DFT results

| Crystal | Symmetry | Case | Functional | Remark | Result |
|---|---|---|---|---|---|
| YAl₃N₄ | Cm, no. 8 | Sr substitutional on Y, an ordered alloy, with the pure elements as reservoirs | rev-vdW-DF2 with HSE06 band edges | not checked against measurements | defect formation energy at mid-gap 3.60 eV; defect charge state q (E_F at midgap) -1 e |
| amorphous As2Se3 | - | one HF molecule, at one cell's bottleneck, centred 2.19 Å from the nearest atom of the undisturbed glass, closest contact H to Se 2.60 Å | r2SCAN+rVV10 | not checked against measurements; a learned potential made the glass; the gas only turns or shifts at the saddle; a lower path may be missing | E_TS − E_gas for permeation (TS: highest point of the easiest path through the glass, gas: free-gas reference state) 0.02 eV; diffusion barrier (highest point on the lowest-barrier path through the glass, relative to the lowest-energy site) 0.56 eV; permeation-barrier zero-point correction ΔE_ZPE 0.03 eV |
| Q³ α-cristobalite SiO₂(101) surface (4.9 SiOH nm⁻²) | - | band of the symmetric C-H stretch of CH3 bonded to C (one mode per cell) at the reacting site after the step O-MoCl4* + BEt3 → O-MoEtCl3* + BEt2Cl (earlier: MoCl5 binds at O-H and loses Cl as HCl), 1.6 nm² cell | r2SCAN+rVV10 | the product may have lower forms | average bond length for the stretching mode 1.097 angstrom; Cartesian interatomic force constant along the bond 29.1 eV/Å² |
| gaseous Ni(CO)2(NCMe) | - | name: (acetonitrile)dicarbonylnickel | ωB97M-V//ωB97X-D3(BJ) | - | Ni 3d weight in the hole orbital created by vertical ionization 84 %; N 2p weight in the hole orbital created by vertical ionization 7 %; RMS radius of the orbital vacated by vertical ionization 1.0 angstrom |
| HfZrO₄ (HZO) | Cmmm, no. 65 | Br substitutional on O, on the 4g site with 1 Hf + 2 Zr neighbours at a mean 2.10 Å | HSE06 | a lower state may be missing; a charge may not be stable; the host's gap may be too narrow; this method missed its lab check | donor level (0/+) below E_c 0.39 eV; acceptor level (-/0) below E_c 0.36 eV |
| chlorine transfer to the surface (Si₂Cl₆* → SiCl₂SiCl₃* + Cl*) on Si-terminated C54-TiSi₂(111) with an initial F adatom density of 13.2 nm⁻² | - | 1.36 nm² cell | r2SCAN+rVV10//rev-vdW-DF2 | the same calculation in rev-vdW-DF2 missed its lab check on clean surfaces' barriers; the surface itself rearranges; the layer rearranges into a lower form than its reference; the layer has a lower arrangement that the search missed; counts from the reactant's rearranged layer; the top may be too high, as its layer is in a higher form than the reactant's; the search may have missed a lower arrangement of the layer; may include a further rebuilding of the surface; the layer is metastable; the barrier may be too low, as DFT didn't follow the whole path | transition-state energy relative to the adsorbed reactant 1.29 eV |
| 4H-silicon carbide | - | H interstitial neighboring a Sc substitutional on Si, on the quasi-cubic site of Si, net spin 1 μB at charge -1 and 0 μB at charge -2, in a metastable form at charge -1 | HISS | one charge is never the lowest (negative U); such values missed their lab check | vertical emission energy for recombination of a conduction band electron with the defect in charge state -1 1.00 eV; vertical photoionization energy for electron emission from charge state -2 2.71 eV; vertical emission energy for radiative hole capture at charge state -2 0.97 eV; vertical optical transition energy for hole ionization at q = -1 2.68 eV |
| (-111)-oriented monoclinic HfO₂ with a hydroxylated surface holding 2.3 terminal OH, 2.3 bridged OH and 2.3 H₂O per square nanometre | - | C atom (bonded to 2 H, C and S) of intact adsorbed EtSH, coverage 0.76 per nm² | r2SCAN+rVV10 | - | r(C-H) 1.09 angstrom; C-C bond distance 1.51 angstrom; r(C-S) 1.83 angstrom; z − z(top heavy atom of the adsorbate-free surface) 1.5 angstrom |
| HfC (hafnium carbide) | Fm-3m, no. 225 | vacancy-mediated migration of Li, on Hf's site, paired with a vacancy of Hf | RPBE on r2SCAN geometries | the same calculation in r2SCAN missed its lab check | Q at fixed vacancy concentration 2.27 eV |
| isolated Ga adatom on single-layer WSe₂ | - | - | transition-state theory on rev-vdW-DF2 with r2SCAN+rVV10's prefactor | the same calculation in r2SCAN+rVV10 missed its lab check on barriers | site-to-site jump frequency per path along the easiest direction at 25 °C 1.1e+10 s⁻¹; site-to-site jump frequency per path along the easiest direction at 100 °C 2.9e+10 s⁻¹ |
| anatase TiO2 | I41/amd | Cr on Ti's site, charge -1, spin 3/2, about D2d symmetry, nucleus: Ti with 6 O at 1.90 to 2.01 Å, 3.01 Å from the atom with the most spin, mean of 4 alike | DD-PBE0 on HSE06 geometries | not checked against measurements | e²qQ/h of ⁴⁷Ti -6.52 MHz |
| HfSiO4 | I41/amd | Br on O's site | HSE06 | this method missed its lab check | q_max (stable charge states) 1 e; lowest stable net charge -1 e |